Q: What does DFT (r2SCAN) give for orthorhombic barium neodymium oxide (BaNd₂O₄) (Pnma) (T = 300 K)?
A: The lattice thermal conductivity (a) is 2.2 W/(m K), the lattice thermal conductivity (b) is 4.7 W/(m K) and the lattice thermal conductivity (c) is 2.0 W/(m K).

Q: What does DFT (r2SCAN) give for rhombohedral BaTa₂O₃(AsO₄)₂ (R-3m)?
A: The energy above hull is 13 meV/atom, the cohesive energy is 5.87 eV/atom, the density is 5.51 g/cm³ and the formation energy with spin-orbit coupling is -2.437 eV/atom.

Q: What does r2SCAN+U give for Zn3CoO4 (Pmn21)?
A: The mean phonon frequency (Zn) is 184 cm-1, the mean phonon frequency (Co) is 203 cm-1 and the mean phonon frequency (O) is 448 cm-1.

Task: estimate the r2SCAN+U result for orthorhombic palladium chromium oxide (PdCr₂O₆) (Pnnm) (T = 300 K).
Answer: lattice thermal conductivity 30 W/(m K), isotopically pure lattice thermal conductivity 30 W/(m K), lattice thermal conductivity in 100 nm grains 15 W/(m K), lattice thermal diffusivity 10 mm²/s, isochoric heat capacity 2.87 MJ/(m³ K) and heat capacity weighted anharmonic linewidth percent of frequency 0.65